Simulation summary

r2SCAN predicts that Sc2NiAl8 (P4/mmm) has a volume of 16.4 Å³ per atom.
r²SCAN+rVV10 predicts that In$_3$Al$_3$SiS$_8$ (P222, orthorhombic) (no spin) has a volume of 23.4 Å³ per atom.
r2SCAN gives Y$_2$MgHfS$_6$ (P2$_1$/c, monoclinic) a volume of 21.1 Å³ per atom.
HSE06 predicts that Na$_{18}$MnV$_5$Cl$_{36}$ (P$\bar{1}$, triclinic) has a volume of 23.2 Å³ per atom.